Simulation summary

## SiC3N4 (space group Pm)
r2SCAN meta-GGA results
remark: doubtful
electron band mass: 0.73 m_e